Computed values

hexagonal MoRu₃ (space group P6̄m2)
functional: r2SCAN
mass density: 11.82 g/cm3
decomposition energy (negative if stable): 108 meV/atom
cohesion energy: 6.07 eV atom⁻¹
total density of states (TDOS) at E_F: 0.97 per eV per atom

tetragonal LiNaS (space group P4/nmm)
functional: r2SCAN
mass density: 1.98 g/cm3
decomposition energy (negative if stable): -10 meV/atom
cohesion energy: 3.27 eV atom⁻¹

orthorhombic F₄NaTi (space group Pbcn)
functional: r2SCAN+U+rVV10
mass density: 3.13 g/cm3
decomposition energy (negative if stable): -25 meV/atom

hexagonal Ca₅Ir₁₉P₁₂ (space group P6̄2m)
functional: r2SCAN
mass density: 12.88 g/cm3
decomposition energy (negative if stable): -10 meV/atom
cohesion energy: 5.98 eV atom⁻¹
total density of states (TDOS) at E_F: 0.34 per eV per atom

orthorhombic As₂CrNi (space group Pnnm)
functional: r2SCAN
mass density: 6.98 g/cm3
decomposition energy (negative if stable): 57 meV/atom
cohesion energy: 3.77 eV atom⁻¹
total density of states (TDOS) at E_F: 0.47 per eV per atom

orthorhombic BaCuS₃Y (space group Cmcm)
functional: r2SCAN
mass density: 4.61 g/cm3
decomposition energy (negative if stable): -59 meV/atom
cohesion energy: 5.14 eV atom⁻¹

hexagonal Nb₃S₆Ti (space group P6₃22)
functional: r2SCAN+rVV10
mass density: 4.79 g/cm3
decomposition energy (negative if stable): -35 meV/atom
cohesion energy: 5.86 eV atom⁻¹
total density of states (TDOS) at E_F: 0.04 per eV per atom

orthorhombic InN₄PZn₂ (space group Pmn2₁)
functional: r2SCAN+rVV10
mass density: 6.05 g/cm3
decomposition energy (negative if stable): -25 meV/atom
cohesion energy: 4.11 eV atom⁻¹

tetragonal Mn₄Sn₇Tm₄ (space group I4/mmm)
functional: r2SCAN
mass density: 8.63 g/cm3
decomposition energy (negative if stable): -12 meV/atom
total density of states (TDOS) at E_F: 0.31 per eV per atom

perovskite CrO₃Y
functional: r2SCAN
mass density: 5.75 g/cm3
decomposition energy (negative if stable): -58 meV/atom
cohesion energy: 6.44 eV atom⁻¹
observed: density 5.746 g/cm³ (perovskite, from unit-cell volume)

orthorhombic CsCu₃Lu₂Se₅ (space group Cmcm)
functional: r2SCAN+rVV10
mass density: 7.14 g/cm3
decomposition energy (negative if stable): 6 meV/atom
cohesion energy: 4.53 eV atom⁻¹

orthorhombic NaO₅V₂ (space group Pmmn)
functional: r2SCAN
mass density: 3.50 g/cm3
decomposition energy (negative if stable): -17 meV/atom
cohesion energy: 5.65 eV atom⁻¹
observed: NaO5V2 (α', Pmn21): density 3.47 g/cm³ (X-ray density from lattice constants)

tetragonal AgCuHgS₄Sn (space group I4̄)
functional: r2SCAN+rVV10
mass density: 5.69 g/cm3
decomposition energy (negative if stable): 15 meV/atom
cohesion energy: 3.30 eV atom⁻¹

Fe5Ir3 (space group Cmmm)
functional: r2SCAN
mass density: 13.45 g/cm3
decomposition energy (negative if stable): 11 meV/atom
cohesion energy: 5.76 eV atom⁻¹
total density of states (TDOS) at E_F: 0.30 per eV per atom

tetragonal GaInS₄Zn (space group I4̄)
functional: r2SCAN
mass density: 3.94 g/cm3
decomposition energy (negative if stable): 3 meV/atom
cohesion energy: 3.50 eV atom⁻¹

LuCoAl (space group Amm2)
functional: r2SCAN
mass density: 8.64 g/cm3
decomposition energy (negative if stable): 32 meV/atom
cohesion energy: 4.61 eV atom⁻¹
total density of states (TDOS) at E_F: 0.55 per eV per atom